Simulation summary

Task: estimate the PBEsol result for the (001) surface of Ti2C (Fd-3m) (6.5 Å film).
Answer: density of states within about 0.2 eV of the Fermi energy 0.789 states/eV per atom

Q: What does r²SCAN+D3(BJ) give for CuSnO$_2$ (P4mm)?
A: The density of states within about 0.2 eV of the Fermi energy is 0.377 states/eV per atom and the mean magnitude of the group velocity on the Fermi surface is 3.680 10⁵ m/s.